Calculations on the cell's unreacted Ge-H bonds (9, held in place) around the step SiH2Cl2(g) → SiHCl2* + H* (at two bonded surface atoms (bare Ge and bare Ge)) on otherwise hydrogen-covered germanium (110) face (1.4 nm² cell) with PBEsol Born charges (remark: not checked against measurements; rough, from few k-points) yield a summed infrared intensity of their stretches (before the step, field normal to the surface) of 135 km/mol.
Calculations on the cell's unreacted Si-H bonds (2, held in place) around the step N-H* + MoO2Cl2 → N-MoO2Cl* + HCl on Si(100)-(2×1) surface made up of H–Si–Si–NH₂ dimers with all NH₂ groups on one side of the row (1.2 nm² cell) with PBEsol Born charges (remark: not checked against measurements; the product may have lower forms; rough, from few k-points) yield a summed infrared intensity of their stretches (after the step, field normal to the surface) of 19 km/mol.